Simulation summary

La$_{2}$GeI$_{2}$ [P$\bar{3}$m1, no. 164] | HSE06 | calculated VBM–CBM gap 0.68 eV